Calculated properties

| compound | symmetry | functional | largest linear electro-optic coefficient at constant strain [pm/V] | clamped n³r/ε in the optimal direction (ε parallel to the applied field) [pm/V] | largest n³r at constant strain [pm/V] |
|---|---|---|---|---|---|
| ordered Sb2Se2.25S0.75 | No. 2 | at 0 K, the Pockels tensor | 0.00 | 0.00 | 0.00 |